formula	symmetry	case	theory	calculated band gap [eV]
IO6PtRb	P312	on the lattice of KPtO6I	GW (G0W0@PBEsol)	3.98
Ba3MgO (barium magnesium oxide)	Pm-3m	-	r2SCAN+D3(BJ)	0.00
CaZrPd2	P4/mmm	-	rSCAN	0.00
Ba2BeN2 (barium beryllium nitride)	I4/mmm	-0.75% uniaxial strain along [100]	HSE06 hybrid DFT	1.59